At the HSE06 level, a neutral He interstitial in LuNi4Cd [F-43m] (24-atom cell) shows an electronic density of states near the Fermi level (within about 0.4 eV) of 0.447 states/eV per atom.